O4PtSn [I4_1md, tetragonal] by r2SCAN meta-GGA -> hole polaron mass 3.5 m_e
S3Sb8Se9 [P-1, triclinic] by r²SCAN+rVV10 and r²SCAN -> hole polaron mass 1.5 m_e
S9Sb8Se3 [P-1, triclinic] by r²SCAN+rVV10 and r²SCAN -> hole polaron mass 1.6 m_e
MgPtO3 [R3c] by r2SCAN meta-GGA -> hole polaron mass 2.3 m_e
GaInMgTe4 [I-4, tetragonal] by r²SCAN+rVV10 and r²SCAN -> hole polaron mass 0.75 m_e
Ag3P6Si3Sn2 [I-43m, cubic] by r2SCAN meta-GGA -> hole polaron mass 0.77 m_e
inverse perovskite Ba3GeO [Pnma, orthorhombic] by r²SCAN+rVV10 and r²SCAN -> hole polaron mass 0.69 m_e
CdMgP4Si2 [I-4, tetragonal] by r2SCAN meta-GGA -> hole polaron mass 0.56 m_e